Computed values

BaHfF6 [Fm-3m]
functional: PBE0
calculated smallest valence-to-conduction band separation at the same k-point: 9.88 eV
calculated density: 3.65 g/cm^3
energy relative to the most stable decomposition products: -4 meV/atom

Li2Mn3Te4 [I-42m, No. 121]
functional: r2SCAN+rVV10
largest local moment: 4.33 μB
saturation magnetic polarisation Js: 0.00 T
energetic preference for ferromagnetism over the lowest-lying alternative ordering: -138 meV per magnetic atom

In2Rh3Y [P-3m1, No. 164], non-spin-polarized
functional: r²SCAN
bulk modulus B: 150 GPa

lead manganite (PbMnO3) [P6_3mc, No. 186]
functional: r2SCAN+U
ΔEf: -1.6 eV per atom

MnRuSn4 [I422, No. 97]
functional: r²SCAN
ΔEf: -0.1 eV per atom

CN4Si2W2 [P6_3/mmc, No. 194]
functional: GGA-PBE
magnetic moment per atom: 0.0 μ_B/atom

CoO4Sr2 [I4/mmm, No. 139]
functional: r²SCAN
remark: the magnetic order is undecided
largest local moment: 1.69 μB
saturation magnetic polarisation Js: 0.26 T
unsigned degree of spin polarisation at EF: 66 %
energetic preference for ferromagnetism over the lowest-lying alternative ordering: 0.0 meV per magnetic atom

MnNiPd [I4mm]
functional: r²SCAN
calculated density: 9.29 g/cm^3
energy relative to the most stable decomposition products: 147 meV/atom
cohesive energy (E_coh): 4.22 eV per atom
N(EF): 0.43 per eV per atom

Al2Ni3Zn [P-3m1, No. 164]
functional: r²SCAN
calculated density: 7.00 g/cm^3
energy relative to the most stable decomposition products: 4 meV/atom
cohesive energy (E_coh): 4.30 eV per atom
N(EF): 0.47 per eV per atom

1T-vanadous chloride
functional: HSE
ΔEf: -1.9 eV per atom
measured: formation enthalpy = -108 kcal/mol, or -1.561 eV/atom (298 K)

K5O8Ti3 [P-1, No. 2]
functional: r2SCAN+rVV10
calculated density: 2.66 g/cm^3
energy relative to the most stable decomposition products: 145 meV/atom
cohesive energy (E_coh): 5.20 eV per atom

MnSi2Ti2 [P4/mbm, No. 127]
functional: r²SCAN
volume per atom: 14 Å³/atom

magnesium carbodiimide (MgCN2) [R-3m, No. 166]
functional: Slack's formula on r2SCAN's elastic constants
κ_lat at 300 K from Slack's equation: 2.4 W/(m K)

BiI6La [P-6, No. 174]
functional: HSE
calculated smallest valence-to-conduction band separation at the same k-point: 2.58 eV

caesium hexafluorohafnate (Cs2HfF6) [Fm-3m, No. 225]
functional: an optimally tuned hybrid (PBE-based)
tuned short-range exact-exchange admixture: 43.4 %
quadratic spread of the Wannier function used to tune the functional: 1.07 Å²

GdIS [Pmmn, No. 59]
functional: GGA-PBE
calculated density: 4.39 g/cm^3
energy relative to the most stable decomposition products: -24 meV/atom
cohesive energy (E_coh): 4.53 eV per atom
measured: GdIS (hexagonal, P-6): density = 4.98 g/cm³ (X-ray density)

Al2MoNb4Ta [P-4m2, No. 115]
functional: r2SCAN+rVV10
volume per atom: 17 Å³/atom

Br7SY3 [P3m1, No. 156]
functional: r2SCAN+rVV10
magnetic moment per atom: 0.0 μ_B/atom

YbScNiSi2 [C2/m]
functional: r²SCAN
volume per atom: 17 Å³/atom

F6MnPdRb2 [P4/mmm, No. 123], transition: Néel
functional: PBE force theorem, mean field
mean-field Néel temperature from the magnetic force theorem: 685 K

Au3Cs4F13 [C2/m, No. 12]
functional: r²SCAN
magnetic moment per atom: 0.0 μ_B/atom

BiMgNi [Pnma, No. 62]
functional: r²SCAN
magnetic moment per atom: 0.0 μ_B/atom

ClFe3O10Te3 [P2_1/c, No. 14]
functional: r2SCAN+U
bulk modulus B: 68 GPa

CuLuO8W2 [P-1, No. 2]
functional: r²SCAN
ΔEf: -2.4 eV per atom